polar orthorhombic (Pca21) ZrO2 with Y on 6.25% of the cation sites and compensating vacancies on 1.56% of the O sites, clamped to the polar phase's (111) plane at -3% biaxial strain, in its own lowest orientation, one quasi-random Zr30Y2O63 cell by r²SCAN (remark: not checked against measurements) -> computed energy band gap (counting any defect levels) 3.8 eV
gaseous Ga(OH2), name: aquagallium by binary-encounter-Bethe (BEB) theory on Hartree-Fock orbitals with an ωB97M-V threshold (remark: not checked against measurements) -> electron collisional ionisation rate coefficient in a Maxwellian plasma with kT_e = 2 eV 3.3e-15 m³/s, electron collisional ionisation rate coefficient in a Maxwellian plasma with kT_e = 3 eV 1e-14 m³/s, electron collisional ionisation rate coefficient in a Maxwellian plasma with kT_e = 5 eV 3.1e-14 m³/s, electron collisional ionisation rate coefficient in a Maxwellian plasma with kT_e = 10 eV 8.5e-14 m³/s
zinc-blende GeSi (F-43m), Nb on Si's site, ordered model, charge -1, 2 unpaired electrons, no free-carrier scattering, 1e20 defects/cm³ by PBEsol (partly with r²SCAN force constants) + T-matrix and Boltzmann transport (remark: the same calculation in r2SCAN missed its lab check on dopants that give free carriers; leaves out scattering by the defect's spin or reorientation; from a small supercell, whose images affect the defect strongly; the real, disordered material conducts heat much less well) -> average defect scattering rate of 0.5 THz phonons from mass contrast alone 0.0099 ns⁻¹, average defect scattering rate of 1 THz phonons from mass contrast alone 0.19 ns⁻¹, average defect scattering rate of 1.5 THz phonons from mass contrast alone 1.5 ns⁻¹, average defect scattering rate of 2 THz phonons from mass contrast alone 15 ns⁻¹, average defect scattering rate of 3 THz phonons from mass contrast alone 24 ns⁻¹, average defect scattering rate of 4 THz phonons from mass contrast alone 16 ns⁻¹
isolated neutral Cl–Br atom pair, lowest electronic state found, head-on collision, by centre-of-mass energy by scalar-relativistic Hartree-Fock (remark: not checked against measurements) -> minimum interatomic separation R_min in a collision at 1000 eV 0.526 Å, minimum interatomic separation R_min in a collision at 3000 eV 0.3507 Å
reaction Mo(CH2CHCH2)Cp(CO)2* → Mo(cyclo[CCHCHCHCH])(CH2CHCH2)(CO)2* + H* on Mo(110) precovered with 1.1 (Cp) per nm², 1.75 nm² cell by harmonic transition-state theory on optB88-vdW//rev-vdW-DF2 (remark: the same calculation in rev-vdW-DF2 missed its lab check on clean surfaces' barriers; may be too fast, as any rise to the separated fragments isn't counted) -> log₁₀ of the reaction probability per gas-surface collision at 300 °C, without blocking by the layer 0.0
initially bare Cu(111), then modified (added Br: 1.5 per nm²), recoil ejection of Br from the surface, kick along the outward normal to the Br atom, which has 3 Br-Cu bonds to the surface and is outermost, 0.66 nm² cell at 0 K, one trajectory after a recoil of 3.488 eV by r²SCAN molecular dynamics -> normal translational energy E_n of Br at time 21.04 fs 2.84 eV, normal translational energy E_n of Br at time 39.23 fs 2.11 eV, normal translational energy E_n of Br at time 65.46 fs 1.34 eV, normal translational energy E_n of Br at time 92.57 fs 0.90 eV, normal translational energy E_n of Br at time 134.42 fs 0.60 eV
interstitial hydrogen in amorphous indium zinc oxide (In:Zn = 1:2), charge -1, with H bonded to Zn at 1.59 Å, Zn at 1.88 Å, In at 2.17 Å, and 2.43 Å from the nearest O by r²SCAN (remark: a learned potential made the glass; this method's wavenumbers just missed their lab check) -> top harmonic frequency among the H vibrations 1650 cm⁻¹, Bader charge of the hydrogen atom -0.41 e
am-Ga2O3, O atom (bonded to 3 Ga; 3.33 Å from the defect) at interstitial H (charge -1; as a hydroxyl; nearest metals Ga at 2.4 Å, Ga at 2.7 Å, Ga at 3.6 Å, Ga at 3.7 Å and Ga at 3.7 Å) by HSE06 on r²SCAN geometries (remark: such values missed their lab check; a learned potential made the glass; metals trap two of the electrons, and in HSE06 such forms are almost never as stable as charge +1; the sign means little, as η is near 1) -> ¹⁷O QCC (C_Q) 4.68 MHz
gaseous CoHF2, name: difluorohydridocobalt by ωB97M-V//ωB97X-D3(BJ) -> proportion of Co 3d character in the extra electron's orbital in the optimised anion structure 94 %, proportion of F 2p character in the extra electron's orbital in the optimised anion structure 5 %, rms radius of the anion orbital holding the extra electron after geometry relaxation 0.8 Å
a-MoO3 surface (4.1 OH nm⁻²) representing the native oxide of molybdenum, MoCl5 adsorbed on a full inhibitor layer of ethanol (bound by EtOH + OH* → C2H5O* + H2O; 3.4 per nm²), less one molecule per cell,, 1.46 nm² cell by rev-vdW-DF2//r²SCAN+rVV10 (remark: not checked against measurements; one patch of a glass that a learned potential made) -> adsorption energy of the intact molecule, negative when bound -1.34 eV
hexagonal gallium nitride, Al dopant on a Ga site adjacent to a H interstitial, charge +1, Cs symmetry, local vibrational mode: the 6th highest of 6, in a phonon gap by r²SCAN -> proportion of the vibrational mode's kinetic energy localised on the aluminum of the defect 0.46, fraction of the mode's kinetic energy on one N atom 1.01 Å from the defect H atom 0.07, fractional contribution to the mode's kinetic energy from the largest contributor of 3 nitrogen atoms 1.88 Å from the defect's aluminum 0.04, proportion of the vibrational mode's kinetic energy carried by an N neighbour 1.88 Å away from the Al of the defect (2nd greatest share of 3 such neighbours) 0.03, kinetic energy distribution (KED) fraction for the 3rd most contributing of 3 N atoms located 1.88 Å from the defect Al 0.03, vibration angle of the defect's Al atom with respect to the c-axis 63 °
wurtzite aluminum nitride, B dopant on an Al site adjacent to the N vacancy, in its lowest form at each charge by HSE06 (remark: a charge isn't stable at this strain; not checked against measurements) -> thermodynamic transition level ε(+1/0) relative to the valence band maximum under +2% biaxial strain in the (001) plane 4.468 eV
Ca-Sn co-doped wurtzite GaN with 12.5% Ca and 12.5% Sn on the cation sites, stress-free, one quasi-random Ga36Ca6Sn6N48 cell, single domain by r²SCAN (remark: not checked against measurements) -> stiffness tensor element c11 277 GPa, stiffness tensor element c12 120 GPa, stiffness tensor element c13 97 GPa, stiffness tensor element c33 278 GPa, stiffness tensor element c44 75 GPa
the gas-phase reaction CH3OH → HCHO + H2 by RPBE//PBE0-D3(BJ) (remark: the same calculation in ωB97M-V missed its lab check on main-group barriers) -> enthalpy of activation at 298 K for a single step 334.4 kJ/mol
methylated amorphous SiO2 (a model of SiOCH), with 2.8 Si-CH3 and 1.4 OH per nm², reaction O-H* + HfCp2Cl2 → O-Hf(C5H5)Cl2* + CpH (HfCp2Cl2 = dichlorobis(cyclopentadienyl)hafnium), 1.45 nm² cell, gas at 10 Pa by transition-state theory on r²SCAN+rVV10 (remark: this method missed its lab check on sticking probabilities; a lower path may exist; one patch of a glass that a learned potential made; the slab may have a lower form; with estimated vibrations) -> log10 of the net turnover frequency in s⁻¹ at 150 °C, neglecting competing reactions -6.6, log10 of the net turnover frequency in s⁻¹ at 250 °C, neglecting competing reactions -5.8, log10 of the net turnover frequency in s⁻¹ at 350 °C, neglecting competing reactions -5.3, log10 of the net turnover frequency in s⁻¹ at 450 °C, neglecting competing reactions -4.9
transfer of the CH3NC(CH3)NCH2 ligand from adsorbed Ru(CH3NC(CH3)NCH2) to the Ru(10-15) surface, giving Ru* and CH3NC(CH3)NCH2* by RPBE//rev-vdW-DF2 (remark: this method puts whole depositions too far uphill) -> reaction energy E_rxn, non-interacting separate adsorbates 0.15 eV